Computed values

compound  system  functional  Bader charge of Rh (ground state) [e]  Bader charge of Rh (with the core hole, counting its charge) [e]  range of the initial-state Rh 3d5/2 shifts over the like atoms (highest less lowest) [eV]
bare Rh(111)  surface Rh atom (bonded to 9 Rh, and to Cl of the adsorbate; 0.1 Å above the adsorbate-free surface's top heavy atom; one of 4 alike) beside intact adsorbed TaCl5, coverage 1.01 per nm²  r2SCAN on r2SCAN+rVV10 geometries  0.05  -0.07  0.06